Computed values

| crystal | space group | case | functional | result |
|---|---|---|---|---|
| La<sub>4</sub>PdNi | P4/mcc | - | MACE-MPA-0 (machine-learned potential) | elastic modulus C<sub>11</sub> 41.36 GPa; elastic modulus C<sub>12</sub> 65.73 GPa; elastic modulus C<sub>13</sub> 29.40 GPa; elastic modulus C<sub>33</sub> 49.91 GPa; elastic modulus C<sub>44</sub> 6.58 GPa |
| PtCuGa<sub>4</sub>(101) | P4/mmm | slab thickness = 10.1 Å | DFT (r2SCAN) | mean nearest-neighbour distance 2.471 Å; vertical distance between the film's topmost and bottommost nuclei 7.981 Å; minimum nearest-neighbour distance 2.444 Å |